DFT results

r2SCAN+D3(BJ) run on Ta4MoS3Se7 in R3m finished: lattice constant a = 3.381 Å, cell length c = 94.89 Å
r²SCAN run on cubic TlMnCl3, copper replacing manganese, 1/6 substitution finished: lattice constant a = 4.972 Å, avg. dopant–NN distance (6 neighbors) = 2.460 Å, per-atom volume change ΔV/V_0 = -1.862 %
HSE06+D3 run on ordered Hf0.5Zr0.5S2 in C2/c, monoclinic finished: lattice constant a = 12.02 Å, b-axis length = 7.277 Å, cell length c = 6.300 Å, D_calc = 4.795 g/cm^3, mean nearest-neighbour (NN) spacing = 2.536 Å, lattice angle β of the conventional cell = 89.97 degrees
r²SCAN run on MgCu2SiTe4 in I-42m, tetragonal, germanium replacing silicon, 1/4 substitution finished: lattice constant a = 6.146 Å, cell length c = 11.84 Å, avg. dopant–NN distance (4 neighbors) = 2.629 Å, per-atom volume change ΔV/V_0 = 0.595 %
GGA-PBEsol run on La5Co2Te in Fmmm, orthorhombic, nickel replacing cobalt, 1/8 substitution (remark: doubtful: the cells may differ in a second way, such as a distortion that only some of them made, so their differences needn't come from the stated change) finished: lattice constant a = 10.94 Å, b-axis length = 11.52 Å, cell length c = 13.44 Å, avg. dopant–NN distance (9 neighbors) = 3.054 Å, per-atom volume change ΔV/V_0 = 0.971 %
r²SCAN run on SrYCuS3 in Cmcm, orthorhombic finished: lattice constant a = 3.935 Å, b-axis length = 13.00 Å, cell length c = 10.22 Å
r²SCAN run on SnSi7C8 in C2 finished: lattice constant a = 9.908 Å, b-axis length = 4.442 Å, cell length c = 8.883 Å
r²SCAN run on La4Ir3Ga in Pmm2, orthorhombic, platinum replacing iridium (site 2 of 3), 1/12 substitution finished: lattice constant a = 4.056 Å, b-axis length = 4.433 Å, cell length c = 11.12 Å, avg. dopant–NN distance (9 neighbors) = 3.072 Å, per-atom volume change ΔV/V_0 = 0.305 %
r²SCAN run on Ti3TaC2 in P63/mmc, hexagonal, phosphorus replacing carbon, 1/16 substitution finished: lattice constant a = 3.045 Å, cell length c = 19.69 Å, avg. dopant–NN distance (6 neighbors) = 2.282 Å, per-atom volume change ΔV/V_0 = 1.629 %
r²SCAN run on Co2ZrSi2 in I4/mmm, tetragonal, hafnium replacing cobalt, 1/10 substitution finished: lattice constant a = 3.754 Å, cell length c = 9.867 Å, avg. dopant–NN distance (4 neighbors) = 2.498 Å, per-atom volume change ΔV/V_0 = 4.718 %
r²SCAN run on MoGe2O6 in C2/c, monoclinic finished: lattice constant a = 9.951 Å, b-axis length = 9.036 Å, cell length c = 5.661 Å, D_calc = 4.682 g/cm^3, mean nearest-neighbour (NN) spacing = 1.764 Å, lattice angle β of the conventional cell = 110.0 degrees
r²SCAN run on Sr4BiP2 in I-42d, Sn substituting for Bi, 12.5% Sn finished: lattice constant a = 9.629 Å, cell length c = 9.498 Å, avg. dopant–NN distance (8 neighbors) = 3.466 Å, per-atom volume change ΔV/V_0 = -0.070 %